Calculated properties

ordered In$_{0.25}$Ga$_{0.75}$As in Pmm2, -1% isotropic strain within the (010) plane
functional: r2SCAN
E(ε) − E(0): 2.215 meV/atom
average in-plane stress (tensile positive): -1.489 GPa